r2SCAN predicts that Yb4SrO5 [R-3m, No. 166] has a net magnetic moment of 0.0 μB/atom. r2SCAN predicts that Gd2LiAsS2 [Immm, No. 71] has a net magnetic moment of 0.0 μB/atom. HSE06 gives Ba2(NO3)(OH)3 [P-62m] a net magnetic moment of 0.0 μB/atom. r2SCAN+rVV10 predicts that FeCs4O3 [P-1, No. 2] has a net magnetic moment of 0.0 μB/atom. r2SCAN+rVV10 predicts that TlCu4Br5 [P-4m2] has a net magnetic moment of 0.0 μB/atom. r2SCAN+U predicts that MgNiGeO4 [Imma] has a net magnetic moment of 0.0 μB/atom. HSEsol predicts that MgSr2O2I2 [I4/mmm, No. 139] has a net magnetic moment of 0.0 μB/atom. r2SCAN predicts that Ca2Ag3Pb [P6/mmm] has a net magnetic moment of 0.0 μB/atom.